Computed values

triclinic C$_{11}$H$_{12}$Cl$_{3}$NO$_{3}$ (space group P$\bar{1}$, No. 2) | r²SCAN+rVV10 | effective mass of holes at an angle of 14° to [101] 6.9 m₀ | effective mass of holes at 18° to the bc-plane normal 11 m₀